{"compound": "Ti4Pt2B9", "space_group": "P3m1", "system": "no spin", "method": "r2SCAN", "density [g/cm3]": 7.95, "cohesive energy (E_coh) [eV atom⁻¹]": 6.60, "total density of states (TDOS) at E_F [per eV per atom]": 0.101}
{"compound": "BrH2Sc", "space_group": "P2_1/c, monoclinic", "method": "r2SCAN", "atomic volume [Å³/atom]": 16.6}
{"compound": "NaBaAl3N4", "space_group": "P-1", "method": "HSE06", "theoretical smallest direct gap [eV]": 3.91, "theoretical band gap with SOC [eV]": 3.87, "density [g/cm3]": 4.30, "energy above the convex hull of competing phases [meV per atom]": 84}
{"compound": "β-silicon nitride", "system": "neutral V_N, N-rich", "method": "r2SCAN", "defect formation energy [eV]": 5.81}
{"compound": "YAl3C3 (yttrium aluminum carbide)", "space_group": "R3m, rhombohedral", "method": "r2SCAN", "E_form [eV atom⁻¹]": -0.41}
{"compound": "La-Ga compound La13Ga12", "space_group": "Immm, orthorhombic", "system": "no spin", "method": "r2SCAN+rVV10", "density [g/cm3]": 5.83, "cohesive energy (E_coh) [eV atom⁻¹]": 4.20, "total density of states (TDOS) at E_F [per eV per atom]": 0.763}
{"compound": "ZrNbO4 (zirconium niobium oxide)", "space_group": "C2/m, monoclinic", "system": "neutral V_Zr", "method": "r2SCAN", "vacancy-induced change in total magnetic moment [Bohr magnetons]": 0.00}
{"compound": "AgCsHfSSe2", "space_group": "P2_1/m, monoclinic", "method": "r2SCAN+rVV10", "shear modulus G [GPa]": 22, "E-modulus [GPa]": 55}
{"compound": "Be3MgSe3Te", "space_group": "Pmn2_1, orthorhombic", "system": "carriers: holes", "method": "HSE06", "smallest principal hole effective mass (HSE06) [m_0]": 0.65, "maximum effective mass of holes over all directions with the HSE06 hybrid functional [m_0]": 1.00, "assured hole density-of-states effective mass (HSE06) [m_0]": 0.80, "valence-band N_v*K* at the HSE06 level": 1.0, "assured N_v*K* for holes (HSE06)": 1.0, "smallest HSE06 direct gap between the top two valence bands near the band edge [eV]": 0.02}
{"compound": "Bi2MnSe4", "space_group": "C2/m", "system": "neutral Bi vacancy, Bi-rich", "method": "r2SCAN+rVV10", "defect formation energy [eV]": 2.37}
{"compound": "Pt5GaAs (platinum gallium arsenide)", "space_group": "P4/mmm, tetragonal", "method": "r2SCAN", "shear modulus G [GPa]": 66, "E-modulus [GPa]": 180}
{"compound": "Al2N4SiZn(230)", "space_group": "Pmn2_1, orthorhombic", "method": "r2SCAN", "surface energy per unit area [J m⁻²]": 2.23}
{"compound": "NiMnF8 (nickel manganese fluoride)", "space_group": "Imm2, orthorhombic", "method": "r2SCAN+rVV10", "E_form [eV atom⁻¹]": -2.11}
{"compound": "La3InN2 (lanthanum indium nitride)", "space_group": "P6_3/mmc, hexagonal", "system": "(11-20) slab", "method": "r2SCAN", "vacuum work function [eV]": 2.51}
{"compound": "Al4GeIrLuSi", "space_group": "R3m, rhombohedral", "method": "r2SCAN", "theoretical bandgap energy [eV]": 0.00}
{"compound": "Ta-Zn compound Ta3Zn", "space_group": "P4/nmm, tetragonal", "method": "r2SCAN", "K_0 [GPa]": 169}